am-InGaZnO4, Zn atom (bonded to 4 O at 1.92 to 2.08 Å), quenched, defect-free, sample ID 7; LAK on r²SCAN geometries (remark: such values missed their lab check; a learned potential made the glass); nuclear quadrupole coupling constant C_Q of ⁶⁷Zn 18.0 MHz